First-principles data

We ran HSE06 ΔSCF on r2SCAN+rVV10 geometries on an F atom (bonded to B, and to Al of the surface) of intact adsorbed BF3 on bare α-Al2O3(0001) (coverage 0.73 per nm²) (remark: not checked against measurements; partly dissociated, with a bond stretched by over 18%) and found that its F 1s binding energy minus that of F bonded to B in gaseous BF3 is -2.92 eV.
When an F atom (bonded to C; one of 3 alike) of intact adsorbed CF3COOH on adsorbate-free Ru (0001) facet (areal coverage of 0.99 per square nanometer) is calculated with r2SCAN ΔSCF on r2SCAN+rVV10 geometries (remark: not checked against measurements), the F 1s core-level shift (CLS) from F bound to C in gas-phase CF3COOH after conversion to the vacuum scale by adding the adsorbate-free surface's work function is -2.45 eV, the F 1s binding-energy shift excluding final-state relaxation, relative to F bound to C in gaseous CF3COOH and aligned to the vacuum level by adding the adsorbate-free work function is -0.32 eV and the F 1s final-state shift (screening part only) vs. C-bonded F in CF3COOH(g), after adding the adsorbate-free surface work function is -2.13 eV.
We ran r2SCAN ΔSCF on r2SCAN+rVV10 geometries on an F atom (in CF2O; bonded to C; one of 2 alike) of reacted COF2 (turned into CHF2O2 (with OH from the slab, on Si)) on α-cristobalite SiO2(101) surface with 4.9 single silanol groups per nm² (areal coverage of 0.61 per square nanometer) (remark: not checked against measurements; other products may be lower) and found that its F 1s binding energy minus that of F bonded to C in gaseous COF2 is -2.56 eV, its F 1s CLS in the initial-state approximation, relative to F bonded to C in isolated COF2 molecules is -1.41 eV and its final-state effect on the F 1s core-electron binding energy shift from F bonded to C in gaseous COF2 is -1.15 eV.
When the fluorine-fluorine pair (F_i–F_i) in IGZO in P2/m (Ga and Zn ordered in rows, charge -2, on the O site with 2 Ga at 1.90 Å and 2 Zn at 1.99 to 2.34 Å, atom: F with 1 Ga at 1.87 Å, 2 Zn at 1.99 to 2.18 Å and 2 O at 2.37 to 2.42 Å, part of the defect) is calculated with PBEsol ΔSCF on r2SCAN geometries (remark: such values missed their lab check, which had only other elements), the F 1s core-level binding energy shift relative to substitutional F on the O site in charge state +1 is -1.90 eV.
We ran HSE06 ΔSCF on r2SCAN+rVV10 geometries on an F atom (bonded to Hf of the surface; accepting an H bond from O) of reacted HF (split into F (on Hf) and H (on O)) on amorphous HfO2 with 6.7 OH per nm² (coverage 0.84 per nm²) (remark: not checked against measurements; one small patch, and a learned potential made the glass; other products may be lower) and found that its F 1s binding energy minus that of F bonded to H in gaseous HF is -5.61 eV.